At the DFT (LDA) level, a bilayer of α-In2Se3-type Al2Te3 (fourfold side down) on α-In2Se3-type Al2Te3 (fourfold side up) sliding from AcBbA BaAcB to AcBbA CbBaC stacking (sites lettered from the bottom, anions in capitals) (remark: not checked against measurements; the LDA lacks long-range dispersion) shows an interlayer binding energy (in AcBbA CbBaC stacking) of 9.44 meV/Å².

According to rev-vdW-DF2, a 5-layer stack of BN in Ab Ca Ab Ca Ac stacking (sites lettered from the bottom, anions in capitals) (remark: not checked against measurements; this method probably binds layers somewhat too strongly) has an interlayer adhesion energy per interface of 21.30 meV/Å^2.

According to rev-vdW-DF2, a bilayer of BiTeCl (Cl-Bi-Te from the bottom) on BiTeCl (Te-Bi-Cl from the bottom) sliding from AbC AcB to AbC BaC stacking (sites lettered from the bottom, anions in capitals) (remark: not checked against measurements; sensitive to the choice of valence shells) has an Eb of 12.17 meV/Å^2, a sliding barrier ΔE of 24.33 meV per unit cell, an energy barrier per unit area for interlayer sliding of 1.555 meV/Å^2 and a max. interlayer shear stress of 326 MPa.

At the rev-vdW-DF2 level, a 4-layer MoS2 slab with the stacking sequence AbA BcB AbA BcB (sites lettered from the bottom, anions in capitals) (remark: not checked against measurements; this method probably binds layers somewhat too strongly) shows an interlayer adhesion energy per interface of 22.65 meV/Å^2.

According to optB86b-vdW, an antiparallel bilayer of CdI2-type ZnBr2 on ZrS2 sliding from AbC AcB to AbC BaC stacking (sites lettered from the bottom, anions in capitals, strained to a common lattice) (remark: not checked against measurements; sensitive to the choice of valence shells) has an Eb (AbC AcB stacking) of 19.24 meV/Å^2, a sliding energy barrier from AbC AcB stacking of 17.38 meV per unit cell, an energy barrier per unit area for interlayer sliding away from AbC AcB stacking of 1.479 meV/Å^2, a sliding energy barrier from AbC BaC stacking of 6.54 meV per unit cell and an ideal interlayer shear strength for sliding from AbC AcB stacking of 312 MPa.

At the rev-vdW-DF2 level, a bilayer heterojunction with a WS2 top layer and a polar CuInP2Se6 bottom layer (2×2 on 1×1 cells, the polar layer strained to fit, the polar layer's dipole away from WS2, which lies on its side without the Cu) (remark: not checked against measurements; sensitive to the choice of valence shells) shows an Eb of 17.45 meV/Å^2 and an interlayer distance between facing atomic planes of 3.350 Å.

At the DFT (LDA) level, a 5-layer stack of H-MoTe2 in AbA BcB CaC BcB CaC stacking (sites lettered from the bottom, anions in capitals) (remark: not checked against measurements; the LDA lacks long-range dispersion) shows an interlayer adhesion energy per interface of 13.63 meV/Å^2.

At the DFT (LDA) level, a SnSSe (S-Sn-Se from the bottom) on ZrS2 bilayer sliding from AbC AbC to AbC BcA stacking (sites lettered from the bottom, anions in capitals, strained to a common lattice) (remark: not checked against measurements; the LDA lacks long-range dispersion) shows an interlayer binding energy for AbC AbC stacking of 12.12 meV/Å^2.

At the DFT (LDA) level, a bilayer of MoSSe (S-Mo-Se from the bottom) on MoSSe (Se-Mo-S from the bottom) sliding from AbA BcB to AbA CaC stacking (at -4% biaxial strain, sites lettered from the bottom, anions in capitals) (remark: not checked against measurements; the LDA lacks long-range dispersion) shows an Eb of 12.65 meV/Å^2.

According to optB86b-vdW, an antiparallel bilayer of CdI2-type ZnCl2 on PtS2 sliding from AbC AcB to AbC BaC stacking (sites lettered from the bottom, anions in capitals, strained to a common lattice) (remark: not checked against measurements; this method probably binds layers somewhat too strongly) has an Eb (AbC AcB stacking) of 18.40 meV/Å^2, a sliding energy barrier from AbC AcB stacking of 13.03 meV per unit cell, an energy barrier per unit area for interlayer sliding away from AbC AcB stacking of 1.199 meV/Å^2 and a sliding energy barrier from AbC BaC stacking of 12.25 meV per unit cell.

According to r²SCAN+rVV10, the interlayer sliding transition AbC AbC → AbC BcA in parallel bilayer GeI2 (sites lettered from the bottom, anions in capitals) (remark: not checked against measurements) has an interlayer binding energy for AbC AbC stacking of 12.51 meV/Å^2, a barrier for layer sliding away from the AbC AbC registry of 16.88 meV per unit cell, an Eb per area for sliding from AbC AbC stacking order of 1.094 meV/Å^2, an interlayer sliding barrier out of the AbC BcA stacking of 13.13 meV per unit cell and a peak sliding shear stress from the AbC AbC stacking configuration of 217 MPa.

According to rev-vdW-DF2, a bilayer of WSiGeN4 (N-Ge-N-W-N-Si-N from the bottom) on WSiGeN4 (N-Si-N-W-N-Ge-N from the bottom) sliding from AbBcBbA BcCaCcB to AbBcBbA CaAbAaC stacking (sites lettered from the bottom, anions in capitals) (remark: not checked against measurements; this method probably binds layers somewhat too strongly) has an Eb of 21.43 meV/Å^2, a sliding barrier ΔE of 12.23 meV per unit cell and an energy barrier per unit area for interlayer sliding of 1.613 meV/Å^2.

At the rev-vdW-DF2 level, antiparallel bilayer PtS2 sliding from AbC AcB to AbC BaC stacking (at +4% biaxial strain, sites lettered from the bottom, anions in capitals) (remark: not checked against measurements; this method probably binds layers somewhat too strongly) shows an Eb of 21.71 meV/Å^2, a sliding barrier ΔE of 29.14 meV per unit cell and an energy barrier per unit area for interlayer sliding of 2.473 meV/Å^2.